Computed values

Within r²SCAN+D3(BJ), a two-dimensional (2D) nanosheet of MgS2C2O6F6 (space group R-3, No. 148) (1 layer thick) is found to have a theoretical E_g^dir of 7.914 eV. Within PBE0, Cs substituting for Fr in Fr2LiAlF6 (space group P-3m1) (1 in 6) (remark: doubtful: the cell isn't fully relaxed) is found to have a theoretical maximum bandgap in the neighbourhood of the Fermi energy of 9.341 eV and a theoretical HOMO-LUMO energy gap ΔE_HL of 9.341 eV.